Simulation summary

Crystal & System & Theory & Force pulling the CuI back (at 23.03 fs) [eV/Å] & Force pulling the CuI back (at 46.46 fs) [eV/Å] & Force pulling the CuI back (at 66.68 fs) [eV/Å] & Force pulling the CuI back (at 92.21 fs) [eV/Å] & Force pulling the CuI back (at 125.94 fs) [eV/Å] & Force pulling the CuI back (at 153.1 fs) [eV/Å] \\
\hline
initially bare Cu(111), then modified (added I: 6.1 per nm²) & recoil ejection of CuI from the surface, kick along the outward normal to the group CuI as a whole with ligands that it shared with its neighbours, which has 9 Cu-Cu and 2 I-Cu bonds to the surface and whose Cu lies 2.22 Å below the highest atom, 0.66 nm² cell at 0 K, one trajectory after a recoil of 5.973 eV & r2SCAN molecular dynamics & 1.46 & 1.38 & 1.37 & 1.30 & 0.98 & 0.79 \\